First-principles data

We ran DFT-PBEsol on the neutral Ge vacancy (site 5 of 7) in monoclinic ordered Ge3.5Si1.5C2 (Cm) (42-atom cell, from the pure elements) and found that its formation energy is -1.28 eV.

We ran N12 on the neutral O vacancy in tetragonal In2Ba3O4S2 (I4/mmm) (33-atom cell, from the pure elements) (remark: doubtful: it includes the strain energy of another functional's geometry) and found that its formation energy is 2.93 eV.